formula; symmetry; method; energy relative to the composition-weighted average of InAl2NP2 and GaAl2NP2 in their Imm2 forms [meV per atom]
InGaAl4N2P4; Cm; r2SCANh; 0.762